DFT results

Crystal, Case, Method, Remark, Transition level above valence band of 4H-SiC (0/-1) [eV]
a C dangling bond (backed by three Si) near the interface of SiO2 on the polar faces of 4H-SiC (model 2), "1.0 Å into the 4H-SiC from interface 2, the C face, (000-1), of 4H-SiC against SiO2", HSE06, one site in one model; this method failed its lab check, 1.58